DFT results

At the DFT-r2SCAN level, the (001) orthorhombic NiTmGe2 surface (space group Cmcm, No. 63) (outermost layer NiTmGe2, subsurface NiTmGe2) shows a vacuum work function of 4.2 eV. According to DFT-r2SCAN, the (001) surface of ScPdSi (space group Pnma) (ending in Sc over Si) has a vacuum work function of 3.3 eV. According to DFT-r2SCAN, the (101) surface of Ti2Cu3 (space group P4/nmm) (ending in TiCu over TiCu and 2 Cu) has a vacuum work function of 3.8 eV. According to DFT-r2SCAN, the (10-1) monoclinic TaZr2C2 surface (space group C2/c, No. 15) (outermost layer TaZr2C2, subsurface TaZr2C2) has a vacuum work function of 3.5 eV. According to r2SCAN+rVV10, the (10-11) trigonal Bi2Pb2Te5 surface (space group P-3m1, No. 164) (outermost layer Te, subsurface Te and Pb) has a vacuum work function of 4.4 eV. According to DFT-r2SCAN, the (100) cubic GaCe3 surface (space group Pm-3m, No. 221) (outermost layer half a plane of Ce, subsurface CeGa) has a vacuum work function of 2.7 eV.